| formula | system | functional | remark | initial-state O 1s binding-energy shift (relative to its element's mean in the defect-free film) [eV] | initial-state O 1s binding-energy shift (relative to the same atom without the defect) [eV] |
|---|---|---|---|---|---|
| reduced-density amorphous InGaZnO<sub>4</sub> (ρ = 5.53 g cm⁻³) | O atom (bonded to 2 In and 1 Zn; 3.66 Å from the defect) at an O vacancy (charge +2; the missing O was bonded to 1 Ga and 3 Zn; nearest metals Ga at 2.3 Å, Zn at 2.6 Å, Zn at 3.1 Å, Zn at 3.5 Å and Ga at 3.6 Å) | r²SCAN | not checked against measurements; a learned potential made the glass; without the cell's charged background, about 0.2 eV higher per unit of positive charge; with the core hole its sign may differ | -0.37 | -0.09 |